DFT results

PBEsol on HSE06 geometries predicts that a complex of substitutional Mn on the Ga site and the F interstitial (Mn$_\text{Ga}$–F$_\text{i}$) in gallium nitride (GaN) (charge -1, spin 2, about Cs symmetry, nucleus: Ga with 4 N at 1.96 to 2.01 Å and 1 F at 2.04 Å, 3.15 Å from the atom with the most spin, mean of 2 alike) has a quadrupole coupling eQVzz/h of ⁶⁹Ga of 6.61 MHz and a net spin on the atom (in its Voronoi cell) of 0.006 electrons.
DD-PBE0 on HSE06 geometries gives a complex of substitutional Ca on the Ga site and substitutional In on the Ga site (CaGa–InGa) in beta-gallium oxide [C2/m] (charge +1, spin 1, on the Ga site with 6 O at a mean 2.00 Å and the Ga site with 6 O at a mean 2.00 Å, about C1 symmetry, nucleus: Ga with 6 O at 1.92 to 2.08 Å, 2.08 Å from the atom with the most spin) a quadrupole coupling eQVzz/h of ⁶⁹Ga of 18.7 MHz and a net spin on the atom (in its Voronoi cell) of -0.005 electrons.